dehydrated amorphous SiO2 with 1.4 free OH groups per nm² and strained, exposed Si atoms, bis(ethylcyclopentadienyl)ruthenium adsorbed on a full inhibitor layer of aniline (bound by aniline → C6H6N* + H*; 1.4 per nm²), less one molecule per cell,, in-plane cell area 1.45 nm², pressure of the gas 10 Pa | transition-state theory on ωB97M-V//r2SCAN+rVV10 (remark: not checked against measurements; crowded by its periodic images; one patch of a glass that a learned potential made; the slab has a lower form; with estimated vibrations) | common logarithm of the fraction of sites occupied by the intact molecule at equilibrium at 250 °C, disregarding reactions: -3.6
Ru(0001) surface covered by a quarter monolayer of oxygen on hcp sites in a (2×2) pattern, methoxo(methyl)bis(methylcyclopentadienyl)hafnium adsorbed, slab cell with a surface area of 1.01 nm² | transition-state theory on r2SCAN+rVV10 (remark: not checked against measurements; crowded by its periodic images) | Ea(molecular desorption, 250 °C) in the Arrhenius rate law: 1.89 eV | log10 of the prefactor of molecular desorption in s⁻¹ at 250 °C: 21.7 | lg(k_des/s⁻¹), molecular desorption, T = 150 °C: -0.9 | lg(k_des/s⁻¹), molecular desorption, T = 250 °C: 3.4 | lg(k_des/s⁻¹), molecular desorption, T = 350 °C: 6.3 | lg(k_des/s⁻¹), molecular desorption, T = 450 °C: 8.4
Si0.5Ge0.5(100)-(2×1) with the dangling bond of each dimer atom saturated by one H, reaction Ge-H* + MoF6 → Ge-F* + MoHF5, in-plane cell area 1.22 nm², pressure of the gas 10 Pa | transition-state theory on rev-vdW-DF2//r2SCAN+rVV10 (remark: this method missed its lab check on sticking probabilities; a higher saddle may lie on the way; an electron probably moves on adsorption; one random arrangement of the alloy; the path was followed in a higher electronic state; with estimated vibrations) | log10[k(250 °C)/s⁻¹] for the adsorbed precursor state reacting: 1.4
clean TiN(100), TiBr4 adsorbed on a full inhibitor layer of butanethiol (bound by BuSH → C4H9S* + ½ H2; 5.6 per nm²), less one molecule per cell,, slab cell with a surface area of 1.78 nm² | rev-vdW-DF2//r2SCAN+rVV10 (remark: not checked against measurements; the reference layer relaxed to a lower form) | molecular adsorption energy (negative if bound): -0.42 eV
amorphous HfO2 with 6.7 OH per nm², reaction O-[C5H10F3Si]* + Hf(NMe2)4 → O-Hf(NMe2)3* + [C5H10F3Si]NMe2 (Hf(NMe2)4 = tetrakis(dimethylamido)hafnium) at a full inhibitor layer of (dimethylamino)dimethyl(3,3,3-trifluoropropyl)silane (bound by SiMe2(C2H4CF3)(NMe2) + H* → SiC5H10F3* + C2H7N; 1.7 per nm²), less one molecule per cell,, 1.19 nm² cell | r2SCAN+rVV10 (remark: not checked against measurements; one patch of a glass that a learned potential made) | final-state energy with products adsorbed, relative to reactants at infinite separation: -1.36 eV
bare W(110) slab, tetrakis(dimethylamido)hafnium adsorbed on a full inhibitor layer of 1-octanethiol (bound by OctSH → C8H17S* + ½ H2; 6.1 per nm²), in-plane cell area 1.48 nm², pressure of the gas 10 Pa | transition-state theory on rev-vdW-DF2//r2SCAN+rVV10 (remark: not checked against measurements; with estimated vibrations) | common logarithm of the fraction of sites occupied by the intact molecule at equilibrium at 250 °C, disregarding reactions: -11.9
bare Cu(111) slab, reaction [C2H5O]* + HfCl4 → Cl* + [C2H5O]HfCl3 at a full inhibitor layer of ethanol (bound by EtOH → C2H5O* + ½ H2; 4.7 per nm²), in-plane cell area 1.48 nm², pressure of the gas 10 Pa | transition-state theory on optB88-vdW//r2SCAN+rVV10 (remark: not checked against measurements; a lower path may exist; from a constrained structure, not a true saddle; the top may be a constrained point on the way into the layer; with estimated vibrations) | log10(net TOF / s⁻¹) at 150 °C, without competing reactions: 1.0 | log10(net TOF / s⁻¹) at 250 °C, without competing reactions: 0.8 | log10(net TOF / s⁻¹) at 350 °C, without competing reactions: 0.7
amorphous Si3N4 with 4.3 NH2 and 4.3 NH per 100 Å² of surface, reaction N-H* + Cu(hfac)2 → N-Cu(hfac)* + Hhfac (Cu(hfac)2 = bis(hexafluoroacetylacetonato)copper), slab cell with a surface area of 2.33 nm² | r2SCAN+rVV10 (remark: not checked against measurements; its edge-sharing tetrahedra may be unusually reactive; one patch of a glass that a learned potential made; the slab has a lower form) | final-state energy with products adsorbed, relative to reactants at infinite separation: -0.49 eV | reaction energy to the fully separated products, referenced to the separated reactants: 0.46 eV | desorption energy of the gaseous by-product: 0.95 eV